Computed values

[r2SCAN+rVV10] La6Au2PN [P21/c]: density of electronic states at εF = 0.69 per eV per atom